Computed values

When V_O in amorphous In-Ga-Zn-O (In:Ga:Zn = 1:4:1 at. ratio) (averaged over sites) is calculated with HSE06 (remark: a learned potential made the glass; not checked against measurements), the lowest single-hop vacancy migration barrier, charge +2 is 0.75 eV. We ran HSE06 on C on Si's site near the interface of SiO2 on the polar faces of 4H-SiC (0.8 Å into the 4H-SiC from interface 1, the Si face, (0001), of 4H-SiC against SiO2, at a site bonded to 3 C + 1 O, Fermi level at the VBM of 4H-SiC, against graphite and Si) (remark: one site in one model; includes a wider rearrangement of the stack; not checked against measurements) and found that its formation energy of the defect with charge q = +2 is 3.81 eV. We ran DD-PBE0 on O-vacancy defect in a-InGaZnO4 cooled at 3 K ps⁻¹ (averaged over sites) (remark: a learned potential made the glass; not checked against measurements; in r2SCAN it would probably ionise first at most sites; a larger cell would probably lower r2SCAN's barrier at most sites) and found that its lowest single-hop vacancy migration barrier, charge 0 is 1.81 eV. We ran r2SCAN on an O atom (bonded to 2 In and 1 Ga; to 2 In, 1 Ga and 1 Zn without the defect; 3.19 Å from the defect) at an O vacancy holding one H (charge +1; as H on metal; the missing O was bonded to 1 In, 1 Ga and 1 Zn; nearest metals Zn at 1.7 Å, In at 2.1 Å, Ga at 2.5 Å, Ga at 3.0 Å and Zn at 3.6 Å) in amorphous In-Ga-Zn oxide (In:Ga:Zn = 2:1:1) (remark: such values missed their lab check; a learned potential made the glass; includes a lasting rearrangement of the glass) and found that its ¹⁷O quadrupolar coupling constant C_Q is 5.88 MHz and its ηQ is 0.24. When wurtzite AlN with Zn on 6.25% of the cation sites and W on 2.08% of the cation sites (stress-free, one quasi-random Al44Zn3WN48 cell) is calculated with PBEsol, the longitudinal wave velocity along the c axis at constant electric displacement is 9.79 km/s. When chlorine transfer from adsorbed Ta(NH)Cl5 to the N-terminated ε-TaN(10-11) surface to form adsorbed Ta(NH)Cl4 is calculated with optB88-vdW//rev-vdW-DF2 (remark: the same calculation in rev-vdW-DF2 missed its lab check), the activation barrier relative to the adsorbed reactant is 0.03 eV. We ran r²SCAN with HSE06 band edges on a Bi substitutional on Ta (BiTa) in B-tantala (remark: spin-orbit coupling matters here, and is left out; the host's gap is unsure; the carriers probably lie mostly on the host's atoms) and found that its transition level ε(0/−2) measured from the VBM is 2.34 eV and its transition level ε(0/−2) measured down from the CBM is 2.40 eV. When a vacuum-separated Hf0.5Zr0.5O2 (101) slab containing 8 cation planes and constructed from the non-centrosymmetric orthorhombic structure (space group Pca2_1) (polar axis c, Hf and Zr in alternate planes, with 1 × (O replaced by N on the positive face and H⁺ added on the negative face) per 37 Å² cell) is calculated with r²SCAN+rVV10 (remark: not checked against measurements; sensitive to the arrangement of H), the vacuum level difference between the polar faces (positive minus negative) is 0.37 eV and the change in ionization potential relative to the bare film (from the bulk VBM, averaged over both surfaces) is -0.41 eV. We ran r²SCAN+rVV10 on TiO2 (rutile phase, 8-f.u. supercell, 1 Ti replaced with Si) (epitaxial (110) film fully strained on IrO2, monoclinic Cm phase) (remark: not checked against measurements; for one orientation of the dopants) and found that its calculated bandgap energy is 2.47 eV. When Li on a lattice site (LiCo) in Co (cobalt) in No. 225 is calculated with PBEsol (remark: the same calculation in RPBE missed its lab check), the V_rel is 0.2 Å³, the rate of change of formation energy with (111) in-plane biaxial tensile strain is -5 meV/% and the dE_f/dε (uniaxial stress ∥ [100], tensile ε > 0) is -1 meV/%. When iPrOH adsorbed on α-quartz SiO2(0001) with 9.7 geminal silanols per nm² (molecularly adsorbed at 0.70 per nm²) is calculated with r²SCAN+rVV10 (remark: this method missed its lab check), the adsorption energy, defined as E(adsorbate/surface) − E(surface) − E(free adsorbate) is -0.75 eV. We ran r²SCAN with spin–orbit coupling on intermetallic CuAuSn in No. 139 (geometry optimized at the r²SCAN level) and found that its ρλ along the a axis at constant λ is 9.55 ×10⁻¹⁶ Ω m², its (ρ₀λ)_c, constant mean free path is 16.6 ×10⁻¹⁶ Ω m² and its resistivity scaling figure of merit ρλ (constant-λ approximation, from orientation-averaged σ) is 11.1 ×10⁻¹⁶ Ω m². When InAs (F-43m) at 6.25% Ge occupancy of the As site (1.1×10²¹ Ge atoms per cm³) (neutral dopants in a periodic supercell, lattice constants fixed at the undoped r2SCAN+rVV10 values, without SOC) is calculated with r2SCAN (remark: the same calculation in HSE06 missed its lab check), the blue shift of the absorption edge is 0.485 eV, the hole Drude effective mass is 0.480 m0 and the unscreened plasma frequency is 1.79 eV. We ran transition-state theory on optB88-vdW//r²SCAN+rVV10 on tetrakis(tert-butoxo)hafnium adsorbed on a full inhibitor layer of (dimethylamino)trimethylsilane (bound by SiMe3(NMe2) + H* → SiC3H9* + C2H7N; 2.5 per nm²) on amorphous HfO2 with 6.7×10¹⁴ OH/cm² (1.19 nm² supercell, gas pressure 10 Pa) (remark: not checked against measurements; crowded by its periodic images; one patch of a glass that a learned potential made; with estimated vibrations) and found that its log10 of the equilibrium fractional coverage by the intact molecule at 250 °C, ignoring reactions is -4.4. We ran DD-RSH-CAM on an interstitial B atom (B_i) in cristobalite-like germanium diselenide in No. 122 (remark: a lower state may be missing; the guest may have taken a host atom's site; a charge may not be stable; this method missed its lab check) and found that its transition level ε(+3/+2) measured from the VBM is 0.22 eV and its transition level ε(+3/+2) measured down from the CBM is 2.66 eV. We ran ωB97M-V//ωB97X-D3(BJ) on gaseous CHF2I (name: difluoroiodomethane) (remark: not checked against measurements) and found that its adiabatic electron affinity EA_ad (anion fragments into a weakly bound complex) is 1.15 eV. We ran PBE0-D3(BJ) on gaseous Zr(iPr)Cl3 and found that its interatomic distance between the central zirconium atom and the carbon atom of the ligand is 2.175 Å, its interatomic distance between the central zirconium atom and the chlorine atom of the ligand is 2.336 Å, its central Zr atomic charge from intrinsic atomic orbitals is 1.30 e and its q(Zr) of the central atom from Bader analysis is 2.28 e. We ran PBEsol on Al solute at the (11-21)[1-100] STGB in hcp Ru (number of solute atoms per unit GB area = 1.19 nm⁻²) (remark: the same calculation in r2SCAN missed its lab check) and found that its lowest segregation energy E_seg,min with respect to the most stable solute site in bulk Ru (negative if bound) is -0.60 eV. When Ge on Si's site in Ni2Si in Pnma is calculated with r²SCAN + defect scattering theory (remark: not checked against measurements), the direction-averaged residual resistivity per atomic percent in the dilute limit is 0.372 μΩ cm per at.%, the dρ_0,a/dc (c → 0) is 0.363 μΩ cm per at.%, the b-axis residual resistivity per atomic percent in the dilute limit is 0.354 μΩ cm per at.% and the c-axis residual resistivity per atomic percent in the dilute limit is 0.400 μΩ cm per at.%. When a Sb substitutional on Zn (SbZn) in zincite (zinc oxide) (lowest-energy configuration for each charge state) is calculated with r2SCAN (remark: not checked against measurements), the lowest eigenvalue of the elastic dipole tensor in charge state +1, with the Fermi level at the VBM (positive for lattice expansion) is 8.6 eV, the intermediate principal double-force moment of the defect (elastic dipole, positive = expansive), charge +1, Fermi level at the top of the valence band is 12.6 eV and the maximum eigenvalue of the elastic dipole tensor Pij for q = +1 and EF = E_VBM (positive = expansive) is 12.8 eV. When TiSi2 deposition via TiF4(g) + 3 SiH3CH3(g) → TiSi2(s) + SiF4(g) + 3 H2(g) + 3 CH4(g) is calculated with ωB97M(2) with measured sublimation enthalpies and rev-vdW-DF2's formation energy of the solid (remark: the same calculation in ωB97M-V missed its lab check), the 298 K reaction enthalpy is -2.86 eV. We ran ωB97M-V//r²SCAN+rVV10 on the reaction Al* + WF6(g) → [1 W in Al's place, with 3 F adsorbed]* + AlF3(g) at a top Al atom (originally bonded to 3 O) on bare a-Al2O3 slab (periodic surface cell, 1.11 nm² in area) (remark: not checked against measurements; one patch of a glass that a learned potential made) and found that its reaction energy of the conversion is -3.17 eV. We ran r²SCAN+rVV10 on a top Co atom (originally bonded to 5 Cl) carrying 2 H (the surface has 2 Cl fewer) on CoCl2(10-14) slab (periodic surface cell, 1.49 nm² in area) (remark: a state may be metastable; includes a rearrangement of the surface) and found that its Bader charge of the Co atom is 0.71 e, its total Bader charge of the ligands is -0.43 e, its outward displacement of the Co atom is -1.04 Å, its length of the shortest bond between Co and a surface atom is 2.33 Å and its remaining surface coordination of the Co atom, ligands excluded is 3. We ran r²SCAN with spin–orbit coupling on rock-salt tin arsenide in No. 225 (remark: not checked against measurements) and found that its SF, summed over both spins is 31.7 Å⁻², its ⟨vF⟩ is 15.2 ×10⁵ m/s and its electronic density of states at the Fermi energy, N(EF) is 0.311 states/(eV atom).